- Ti(0001) bearing 7.6 terrace F per nm², etch step *TiF2 + *F → TiF3(g) (the Ti is an adatom, and takes F from the terrace), 1.19 nm² cell: r²SCAN+rVV10 (remark: r2SCAN+rVV10's magnetism here may be an artefact) Ti-F distance at the transition state (a bond that the reaction forms) 2.89 Å, Ti-F distance at the transition state (a bond that the reaction breaks, shorter of two) 2.82 Å, Ti-F distance at the transition state (a bond that the reaction breaks, longer of two) 3.84 Å, lower bound on the transition state's imaginary frequency 106 cm-1